First-principles data

According to LDA, an anatase TiO2 supercell of 16 formula units with 2 Ti replaced by Er and 1 O vacancy (stress-free Pm cell, most stable ordering found, in the frame of the ideal anatase cell with a ≤ b) (remark: the same calculation in r2SCAN+rVV10 missed its lab check; the anatase cell is probably only metastable; functionals disagree on whether it's polar; the cell is polar, so this may be a frozen ferroelectric's response) has a fractional soft-mode contribution to ε_ion along c of 0.17.